Calculated properties

| crystal | space group | theory | formation enthalpy [eV atom⁻¹] |
|---|---|---|---|
| LaPt2Al2 | I4/mmm | DFT (r2SCAN) | -1.21 |